{"formula": "quartz (SiO₂)", "sg": "P3₂21, no. 154", "case": "nitrogen-sodium pair (N_O–Naᵢ), charge -1, spin 1/2, about C1 symmetry, nucleus: Na with 3 O at 2.25 to 2.27 Å and 1 N at 2.28 Å, part of the defect, 2.8 Å from the atom with the most spin", "xc": "DD-PBE0 on HSE06 geometries", "remark": "this charge is never the stable one; the isotropic part lacks core polarization", "a_iso(²³Na) [MHz]": 99.8, "axial component (A∥ − A_iso)/2 of the sodium-23 hyperfine tensor [MHz]": 8.32}
{"formula": "tetragonal SrTiO₃", "case": "sodium-sodium pair (NaSr–NaSr), charge -1, spin 1/2, about C1 symmetry, nucleus: Na with 11 O at 2.60 to 2.97 Å, part of the defect, 6.19 Å from the atom with the most spin", "xc": "hybrid DFT (HSE06)", "remark": "this charge is never the stable one; some of the distortion may be the host's own; the isotropic part lacks core polarization", "a_iso(²³Na) [MHz]": 0.00, "axial component (A∥ − A_iso)/2 of the sodium-23 hyperfine tensor [MHz]": 0.08}
{"formula": "MgO", "sg": "Fm-3m", "case": "Li on Mg's site next to Na on Mg's site, charge 0, spin 1, about C2v symmetry, nucleus: Na with 6 O at 2.20 to 2.27 Å, part of the defect, 2.27 Å from the atom with the most spin", "xc": "hybrid DFT (HSE06)", "remark": "HSE06, which gave the structure, may spread the hole too far; the isotropic part lacks core polarization", "a_iso(²³Na) [MHz]": -3.71, "axial component (A∥ − A_iso)/2 of the sodium-23 hyperfine tensor [MHz]": -1.06}
{"formula": "diamond cubic Si", "sg": "Fd-3m", "case": "Pt on Si's site next to interstitial Na, charge 0, spin 1/2, about C1 symmetry, nucleus: Na with 9 Si at 2.51 to 2.83 Å and 1 Pt at 2.67 Å, part of the defect, 2.67 Å from the atom with the most spin", "xc": "r2SCAN on HSE06 geometries", "remark": "the ground state is unsure; the isotropic part lacks core polarization", "a_iso(²³Na) [MHz]": 0.01, "axial component (A∥ − A_iso)/2 of the sodium-23 hyperfine tensor [MHz]": 0.54}